Calculated properties

Q: What does r²SCAN give for VCuAu (P4/nmm)?
A: The resistivity times mean free path along worst axis is 18.3 ×10⁻¹⁶ Ω m².

Task: estimate the r2SCAN+rVV10 result for C<sub>10</sub>H<sub>12</sub>N<sub>2</sub>NiO<sub>6</sub>S<sub>2</sub> (P-1, No. 2).
Answer: energy above hull 250 meV/atom, cohesive energy 4.73 eV/atom and density 2.04 g/cm³

Task: estimate the r2SCAN+rVV10 result for Cs<sub>2</sub>KAlP<sub>2</sub> (Ibam, No. 72).
Answer: band centre from the valence band top (filled shells, P 3p) -1.39 eV

Q: What does r²SCAN give for Fe<sub>8</sub>Ni (I4/mmm, No. 139)?
A: The mean Bader charge (Fe) is 0.05 e and the mean Bader charge (Ni) is -0.41 e.

Task: estimate the r²SCAN result for CeYSeS (R3m, No. 160).
Answer: states at the Fermi level per eV per atom of its element (Ce 5d) 0.63, states at the Fermi level per eV per atom of its element (Ce 4f) 0.76, states at the Fermi level per eV per atom of its element (Y 4d) 0.56, states at the Fermi level per eV per atom of its element (Se 4p) 0.056 and states at the Fermi level per eV per atom of its element (S 3p) 0.044

Q: What does r²SCAN give for Sc<sub>4</sub>SiN<sub>2</sub>S (P-6m2, No. 187)?
A: The unscreened plasma energy of free electrons is 3.41 eV, the least unscreened plasma energy over polarisations is 0.84 eV, the lowest plasmon is 14.64 eV, the sunlight absorbed by an opaque piece is 51 %, the daylight through a 10 nm film is 40 % and the width of hyperbolic range is 0.20 eV.

Task: estimate the r²SCAN result for NaCrAsO (Pmma, No. 51).
Answer: site moments (Cr) 2.02 μB, site moments (As) -0.27 μB and site moments (O) -0.10 μB

Task: estimate the r²SCAN result for Ba3SrTe2O9 (P-3m1).
Answer: reflectance (450 nm) 8 %, reflectance (550 nm) 7 %, reflectance (633 nm) 19 % and reflectance (650 nm) 22 %